Simulation summary

Crystal, System, Functional, Remark, Result
reaction Co(Cp)* → Co* + (Cp)* on Al/Co-terminated CoAl(110), -, RPBE//rev-vdW-DF2, this method puts whole depositions too far uphill; may include the slab's own magnetism; the program warned about an electronic state, reaction energy (each species adsorbed separately) 1.12 eV
bare Ru(0001), "reaction CoCp2 → Co(C5H5)* + C5H5* (CoCp2 = bis(cyclopentadienyl)cobalt), 1.01 nm² cell", RPBE//r²SCAN+rVV10, not checked against measurements, reaction energy (from the separated reactants to the adsorbed products) -1.79 eV